| formula | space group | system | functional | result |
|---|---|---|---|---|
| Hg4TeSe3 | P-43m | - | DFT-PBEsol | modulus of rigidity (Hill average) 13.67 GPa; isotropic Young's modulus in the Voigt–Reuss–Hill (VRH) scheme 37.49 GPa; max. Γ phonon freq. (computed cell) 162.3 cm⁻¹; mixing enthalpy with respect to F-43m HgTe and F-43m HgSe 8.004 meV/atom; Poisson's ratio ν_H in the Hill approximation 0.371; polycrystalline P-wave velocity 2.894 km s⁻¹ |
| InBN2 | P-4m2 | under biaxial strain of +0.5% in the (110) plane | DFT-PBEsol | polycrystalline P-wave velocity 7.561 km s⁻¹; shear sound speed (polycrystalline) 4.214 km s⁻¹; Debye temperature (elastic) 650.1 K |